Experimentally, RhGe (orthorhombic, Pnma) has a density of 9.7 g/cm³. We ran r²SCAN on the rhodium germanide RhGe in P63/mmc and found that its ρ is 9.23 g/cc, its E_compound − E_competing phases is 77 meV atom⁻¹, its atomisation energy per atom is 5.14 eV per atom and its electronic density of states at the Fermi level N(E_F) is 0.35 per eV per atom. When NaBaGdWO6 in F-43m is calculated with r²SCAN, the ρ is 6.78 g/cc, the E_compound − E_competing phases is 50 meV atom⁻¹ and the atomisation energy per atom is 6.10 eV per atom. When half-Heusler TiPtGe is calculated with r²SCAN, the ρ is 9.97 g/cc, the E_compound − E_competing phases is -232 meV atom⁻¹ and the atomisation energy per atom is 5.72 eV per atom. We ran r²SCAN on BeB2N2 in P3m1 and found that its ρ is 3.01 g/cc and its atomisation energy per atom is 5.81 eV per atom. When TlPaOS2 in P4/nmm is calculated with r2SCAN+rVV10, the ρ is 8.60 g/cc, the E_compound − E_competing phases is 59 meV atom⁻¹ and the atomisation energy per atom is 5.58 eV per atom. Experiment gives Ga2CrS4 (spinel, Fd-3m) a density of 4.31 g/cm³ (X-ray density). When the gallium chromium sulfide Ga2CrS4 in C2/m is calculated with r2SCAN+rVV10, the ρ is 3.77 g/cc, the E_compound − E_competing phases is 62 meV atom⁻¹ and the atomisation energy per atom is 4.00 eV per atom. We ran PBE on rocksalt ZrS in Fm-3m and found that its ρ is 5.73 g/cc, its atomisation energy per atom is 6.02 eV per atom and its electronic density of states at the Fermi level N(E_F) is 0.69 per eV per atom. When Cu2SnBr6 in C2 is calculated with r2SCAN+rVV10, the ρ is 5.00 g/cc, the E_compound − E_competing phases is 15 meV atom⁻¹ and the atomisation energy per atom is 2.84 eV per atom. When AgTaCl6 in R-3 is calculated with r2SCAN+rVV10, the ρ is 4.33 g/cc, the E_compound − E_competing phases is -2 meV atom⁻¹ and the atomisation energy per atom is 3.83 eV per atom. When the potassium iron indium oxide K2FeInO4 in I-4 is calculated with r2SCAN+rVV10, the ρ is 3.96 g/cc, the E_compound − E_competing phases is 108 meV atom⁻¹ and the atomisation energy per atom is 4.35 eV per atom. When PbFeO(BO3) in Pnma is calculated with r2SCAN+U, the ρ is 6.32 g/cc and the E_compound − E_competing phases is -5 meV atom⁻¹. When Ge2SbTe2 in R-3m is calculated with r2SCAN+D4, the ρ is 6.44 g/cc, the E_compound − E_competing phases is 113 meV atom⁻¹ and the electronic density of states at the Fermi level N(E_F) is 0.08 per eV per atom. When EuB2O3F2 in P63cm is calculated with r2SCAN+rVV10, the ρ is 5.55 g/cc and the atomisation energy per atom is 6.35 eV per atom. As measured, AgHgAsS3 (Cc) has a density of 6.11 g/cm³ (laffittite). We ran r2SCAN+rVV10 on laffittite (AgHgAsS3) and found that its ρ is 6.05 g/cc, its E_compound − E_competing phases is 2 meV atom⁻¹ and its atomisation energy per atom is 2.90 eV per atom. We ran r²SCAN on the barium manganese arsenide BaMn4As3 in P4/mmm and found that its ρ is 5.72 g/cc, its atomisation energy per atom is 3.66 eV per atom and its electronic density of states at the Fermi level N(E_F) is 0.25 per eV per atom. We ran r2SCAN+U on cryolite-type Na3NiF6 and found that its ρ is 3.38 g/cc and its E_compound − E_competing phases is -5 meV atom⁻¹. As measured, TlMnCl3 (phase not stated) has a density of 4.74 g/cm³ (297 K, immersion in n-dodecane). We ran r2SCAN+U+rVV10 on the thallium manganese chloride TlMnCl3 in Imma and found that its ρ is 4.91 g/cc and its E_compound − E_competing phases is 11 meV atom⁻¹. When the rhodium molybdenum oxide Rh2MoO6 in P42/mnm is calculated with PBE, the ρ is 6.70 g/cc, the E_compound − E_competing phases is 29 meV atom⁻¹, the atomisation energy per atom is 5.29 eV per atom and the electronic density of states at the Fermi level N(E_F) is 0.56 per eV per atom. We ran PBE on Mg2AlTaO6 in R3 and found that its ρ is 5.66 g/cc, its E_compound − E_competing phases is 47 meV atom⁻¹ and its atomisation energy per atom is 6.16 eV per atom. When BaMn3O4 in I-42m is calculated with r2SCAN+U, the ρ is 5.10 g/cc and the E_compound − E_competing phases is 96 meV atom⁻¹. When the lithium nickel nitride Li2NiN in P4/mmm is calculated with r²SCAN, the ρ is 2.54 g/cc, the atomisation energy per atom is 3.55 eV per atom and the electronic density of states at the Fermi level N(E_F) is 0.18 per eV per atom. We ran r2SCAN+rVV10 on Tl2SiAs2 in C2/c and found that its ρ is 7.53 g/cc, its atomisation energy per atom is 3.16 eV per atom and its electronic density of states at the Fermi level N(E_F) is 0.101 per eV per atom. When Y2Ta2WSi4 in P21/c (no spin) is calculated with PBE, the ρ is 8.81 g/cc, the atomisation energy per atom is 6.40 eV per atom and the electronic density of states at the Fermi level N(E_F) is 0.19 per eV per atom. When Na2SiB3 in R-3m is calculated with PBE, the ρ is 1.98 g/cc, the E_compound − E_competing phases is 56 meV atom⁻¹ and the atomisation energy per atom is 4.27 eV per atom.